DFT results

GaHgSbTe (space group R3m); the study of doping limits (r²SCAN, against HSE06's band edges); n-type doping limit below the CBM -0.39 eV; Fermi-level limit for hole doping, measured upward from the top of the valence band 0.17 eV; min(n-type doping limit below CBM, p-type doping limit above VBM) -0.39 eV
As2Se3 (arsenic triselenide) (space group P21/c); the study of doping limits (r²SCAN+rVV10, against HSE06's band edges); n-type doping limit below the CBM 0.232 eV; Fermi-level limit for hole doping, measured upward from the top of the valence band -0.08 eV
ZnGeO3 (space group Pnma); the study of doping limits (r²SCAN, against HSE06's band edges); n-type doping limit below the CBM 0.15 eV; Fermi-level limit for hole doping, measured upward from the top of the valence band 1.70 eV
AuCsSe3Si (space group C2/m); the study of doping limits (r²SCAN+rVV10, against HSE06's band edges); n-type doping limit below the CBM 0.774 eV; Fermi-level limit for hole doping, measured upward from the top of the valence band -0.22 eV
BaN8Si6 (space group Imm2); the study of doping limits (r²SCAN, against HSE06's band edges); n-type doping limit below the CBM -0.03 eV; Fermi-level limit for hole doping, measured upward from the top of the valence band 0.66 eV
GeNNa (space group P63mc); the study of doping limits (r²SCAN, against HSE06's band edges); n-type doping limit below the CBM 0.26 eV; Fermi-level limit for hole doping, measured upward from the top of the valence band -0.26 eV
double perovskite barium indium niobate; the study of doping limits (r²SCAN, against HSE06's band edges); n-type doping limit below the CBM 1.21 eV; Fermi-level limit for hole doping, measured upward from the top of the valence band 1.09 eV
O2RbSc (space group R-3m); the study of doping limits (r²SCAN+rVV10, against HSE06's band edges); n-type doping limit below the CBM 1.606 eV; Fermi-level limit for hole doping, measured upward from the top of the valence band 0.39 eV
AlO6Sc3 (space group R-3); the study of doping limits (r²SCAN, against HSE06's band edges); n-type doping limit below the CBM 0.33 eV; Fermi-level limit for hole doping, measured upward from the top of the valence band 0.93 eV
Ag2SiTe4Zn (space group I-4); the study of doping limits (r²SCAN, against HSE06's band edges); n-type doping limit below the CBM 0.76 eV; Fermi-level limit for hole doping, measured upward from the top of the valence band -0.05 eV; larger of the n-type and p-type doping limits 0.76 eV
Sr2SnSe4 (space group Ama2); the study of doping limits (r²SCAN+rVV10, against HSE06's band edges); n-type doping limit below the CBM 0.96 eV; Fermi-level limit for hole doping, measured upward from the top of the valence band 0.69 eV; larger of the n-type and p-type doping limits 0.96 eV
BeTe (beryllium telluride) (space group F-43m); the study of doping limits (r²SCAN, against HSE06's band edges); n-type doping limit below the CBM 0.624 eV; Fermi-level limit for hole doping, measured upward from the top of the valence band -0.97 eV
melilite-type Ba2Ge2O7Zn; the study of doping limits (r²SCAN, against HSE06's band edges); n-type doping limit below the CBM 0.23 eV
Li2Se2Sr (space group P-3m1); the study of doping limits (r²SCAN+rVV10, against HSE06's band edges); n-type doping limit below the CBM -0.06 eV; Fermi-level limit for hole doping, measured upward from the top of the valence band 0.44 eV; min(n-type doping limit below CBM, p-type doping limit above VBM) -0.06 eV
rock-salt magnesium sulfide (space group Fm-3m); the study of doping limits (r²SCAN, against HSE06's band edges); n-type doping limit below the CBM 0.10 eV; Fermi-level limit for hole doping, measured upward from the top of the valence band 0.02 eV
Ba2BiNdO6 (space group C2/m); the study of doping limits (r²SCAN, against HSE06's band edges); n-type doping limit below the CBM 0.21 eV; Fermi-level limit for hole doping, measured upward from the top of the valence band 1.17 eV
Ag2BaS4Sn (space group I222); the study of doping limits (r²SCAN+rVV10, against HSE06's band edges); n-type doping limit below the CBM 0.709 eV; Fermi-level limit for hole doping, measured upward from the top of the valence band -0.90 eV
CdCu2GeS3Se (space group Cm); the study of doping limits (r²SCAN, against HSE06's band edges); n-type doping limit below the CBM 0.47 eV; Fermi-level limit for hole doping, measured upward from the top of the valence band 0.24 eV
AgInS5Zn3 (space group P1); the study of doping limits (r²SCAN, against HSE06's band edges); n-type doping limit below the CBM 0.62 eV; Fermi-level limit for hole doping, measured upward from the top of the valence band 0.73 eV
spinel CdSc2Se4; the study of doping limits (r²SCAN+rVV10, against HSE06's band edges); n-type doping limit below the CBM -0.55 eV; Fermi-level limit for hole doping, measured upward from the top of the valence band -0.17 eV
Ag6O8SSi (space group I41/amd); the study of doping limits (r²SCAN, against HSE06's band edges); n-type doping limit below the CBM -0.51 eV; Fermi-level limit for hole doping, measured upward from the top of the valence band -0.33 eV; min(n-type doping limit below CBM, p-type doping limit above VBM) -0.51 eV
Cu2ZnSiS4 (copper zinc silicon sulfide) (space group Pmn21); the study of doping limits (r²SCAN, against HSE06's band edges); n-type doping limit below the CBM 1.50 eV; Fermi-level limit for hole doping, measured upward from the top of the valence band 0.14 eV; larger of the n-type and p-type doping limits 1.50 eV
hexagonal zinc selenide; the study of doping limits (r²SCAN, against HSE06's band edges); n-type doping limit below the CBM -0.09 eV; Fermi-level limit for hole doping, measured upward from the top of the valence band -0.61 eV
PbSnTe2 (space group P4/mmm); the study of doping limits (r²SCAN+rVV10, against HSE06's band edges); n-type doping limit below the CBM 0.38 eV; Fermi-level limit for hole doping, measured upward from the top of the valence band -0.83 eV
Ag2CdSe3SiTe (space group P1); the study of doping limits (r²SCAN+rVV10, against HSE06's band edges); n-type doping limit below the CBM 0.73 eV; Fermi-level limit for hole doping, measured upward from the top of the valence band 0.40 eV; min(n-type doping limit below CBM, p-type doping limit above VBM) 0.40 eV
AgCdCuSe4Si (space group I-4); the study of doping limits (r²SCAN+rVV10, against HSE06's band edges); n-type doping limit below the CBM 0.88 eV
Al2CS (space group I-42d); the study of doping limits (r²SCAN+rVV10, against HSE06's band edges); n-type doping limit below the CBM -0.78 eV; Fermi-level limit for hole doping, measured upward from the top of the valence band 1.15 eV
KSbTe2 (space group R-3m); the study of doping limits (r²SCAN+rVV10, against HSE06's band edges); n-type doping limit below the CBM 0.27 eV; Fermi-level limit for hole doping, measured upward from the top of the valence band 0.26 eV
Ga2Te3 (gallium(III) telluride) (space group Cc); the study of doping limits (r²SCAN, against HSE06's band edges); n-type doping limit below the CBM 0.17 eV; Fermi-level limit for hole doping, measured upward from the top of the valence band -0.19 eV; min(n-type doping limit below CBM, p-type doping limit above VBM) -0.19 eV
Cu2GeSe4Sr (space group Ama2); the study of doping limits (r²SCAN, against HSE06's band edges); n-type doping limit below the CBM 0.87 eV; Fermi-level limit for hole doping, measured upward from the top of the valence band -0.03 eV
beta-N2SZr2; the study of doping limits (r²SCAN+rVV10, against HSE06's band edges); n-type doping limit below the CBM -1.39 eV; Fermi-level limit for hole doping, measured upward from the top of the valence band 0.01 eV
Ba2Se3Zn (space group Pnma); the study of doping limits (r²SCAN, against HSE06's band edges); n-type doping limit below the CBM 0.37 eV; Fermi-level limit for hole doping, measured upward from the top of the valence band -0.06 eV; larger of the n-type and p-type doping limits 0.37 eV